{"formula": "SnGe5", "sg": "No. 44", "case": "+4.5% biaxial strain in the (010) plane, other dimensions held", "xc": "LDA+SOC", "calculated bandgap energy [eV]": 0.0}
{"formula": "Ba3ZnO4", "sg": "No. 65", "xc": "HLE17", "calculated bandgap energy [eV]": 2.3}
{"formula": "SnGe4", "sg": "No. 160", "case": "at 6 GPa", "xc": "r²SCAN", "calculated bandgap energy [eV]": 0.0}
{"formula": "IrCoGeSi", "sg": "No. 31", "xc": "HSE", "calculated bandgap energy [eV]": 0.0}
{"formula": "RaSrBr4", "sg": "No. 166", "case": "+1% biaxial strain in the (0001) plane", "xc": "r²SCAN", "calculated bandgap energy [eV]": 4.7}
{"formula": "KNa2Sb", "sg": "Fm-3m", "lab value": "band gap = 1.0 eV", "xc": "GW (G0W0 from PBE)", "calculated bandgap energy [eV]": 1.6}
{"formula": "Zr4CN3", "sg": "No. 166", "case": "at 9 GPa", "xc": "vdW-DF3-opt1", "calculated bandgap energy [eV]": 0.0}
{"formula": "Pt3Rh", "sg": "Pm-3m", "case": "at 2 GPa", "xc": "vdW-DF-C09", "calculated bandgap energy [eV]": 0.0}